Compound	Space group	Case	Theory	Remark	Defect donor level below the conduction band edge [eV]	Deepest defect transition level, from the nearer of the VBM and CBM [eV]
LaNb7O12	#14	Li interstitial (Li_i)	a hydrogen-like model (on r2SCAN's band mass)	a hydrogen-like estimate	0.04	0.04